Calculated properties

r2SCAN predicts that gold-197 Mössbauer spectra of AuSb₂Zr₆ (P-62m) has a nuclear quadrupole splitting of Au of 1.17 mm/s, a Vzz(Au) of 11.0 ×10²¹ V/m² and an asymmetry parameter of the electric field gradient at Au of 0.00. r2SCAN gives iridium-193 Mössbauer spectra of CoIrNi₄Rh₂ (P2/m) a nuclear quadrupole splitting of Ir of 0.89 mm/s, a Vzz(Ir) of 4.99 ×10²¹ V/m² and an asymmetry parameter of the electric field gradient at Ir of 0.99. r2SCAN gives iridium-193 Mössbauer spectra of BaIrO₅Zn (C2/c) a nuclear quadrupole splitting of Ir of 2.06 mm/s, a Vzz(Ir) of 11.9 ×10²¹ V/m² and an asymmetry parameter of the electric field gradient at Ir of 0.90. r2SCAN predicts that iridium-193 Mössbauer spectra of Cs₄IrO₄ (C2/m) has a nuclear quadrupole splitting of Ir of 8.17 mm/s, a Vzz(Ir) of 53.0 ×10²¹ V/m² and an asymmetry parameter of the electric field gradient at Ir of 0.00. r2SCAN gives the 193Ir Mössbauer spectrum of Y2IrPdSi4 (Amm2) a nuclear quadrupole splitting of Ir of -0.53 mm/s, a Vzz(Ir) of -3.39 ×10²¹ V/m² and an asymmetry parameter of the electric field gradient at Ir of 0.32. r2SCAN predicts that iridium-193 Mössbauer spectra of CIr₂La₆ (P2₁/c) has a nuclear quadrupole splitting of Ir of 4.37 mm/s, a Vzz(Ir) of 28.3 ×10²¹ V/m² and an asymmetry parameter of the electric field gradient at Ir of 0.14. r2SCAN predicts that iridium-193 Mössbauer spectra of Ga₄Ir₂Mn (R-3m) has a nuclear quadrupole splitting of Ir of 0.55 mm/s, a Vzz(Ir) of 3.54 ×10²¹ V/m² and an asymmetry parameter of the electric field gradient at Ir of 0.00. r2SCAN gives the 197Au Mössbauer spectrum of Sc7Au2Te2 (Imm2) a nuclear quadrupole splitting of Au of 1.88 mm/s, a Vzz(Au) of 17.3 ×10²¹ V/m² and an asymmetry parameter of the electric field gradient at Au of 0.36. r2SCAN predicts that gold-197 Mössbauer spectra of AuS₃ScSn (Cmcm) has a nuclear quadrupole splitting of Au of -4.45 mm/s, a Vzz(Au) of -41.9 ×10²¹ V/m² and an asymmetry parameter of the electric field gradient at Au of 0.03. r2SCAN predicts that gold-197 Mössbauer spectra of Au₄Pd₄Pt (I4/mmm) has a nuclear quadrupole splitting of Au of 0.07 mm/s. r2SCAN gives the 193Ir Mössbauer spectrum of TaIr2Zn (Pmmm) a nuclear quadrupole splitting of Ir of 2.73 mm/s, a Vzz(Ir) of 17.7 ×10²¹ V/m² and an asymmetry parameter of the electric field gradient at Ir of 0.01. r²SCAN+rVV10 gives iridium-193 Mössbauer spectra of Cl₁₁Gd₆Ir (C2/m) a nuclear quadrupole splitting of Ir of 16.53 mm/s, a Vzz(Ir) of 107 ×10²¹ V/m² and an asymmetry parameter of the electric field gradient at Ir of 0.07. r²SCAN+rVV10 predicts that gold-197 Mössbauer spectra of AuBaSTe₂Y (Cmcm) has a nuclear quadrupole splitting of Au of -0.26 mm/s, a Vzz(Au) of -2.25 ×10²¹ V/m² and an asymmetry parameter of the electric field gradient at Au of 0.75. r2SCAN gives gold-197 Mössbauer spectra of AuHfIrSc (P4mm) a nuclear quadrupole splitting of Au of 0.15 mm/s, a Vzz(Au) of 1.41 ×10²¹ V/m² and an asymmetry parameter of the electric field gradient at Au of 0.00. r2SCAN predicts that iridium-193 Mössbauer spectra of Al₂IrV (P4/mmm) has a nuclear quadrupole splitting of Ir of 0.49 mm/s, a Vzz(Ir) of 3.18 ×10²¹ V/m² and an asymmetry parameter of the electric field gradient at Ir of 0.00. r2SCAN predicts that the 193Ir Mössbauer spectrum of BaIr2As2 (C2/c) has a nuclear quadrupole splitting of Ir of 2.45 mm/s, a Vzz(Ir) of 14.0 ×10²¹ V/m² and an asymmetry parameter of the electric field gradient at Ir of 0.94.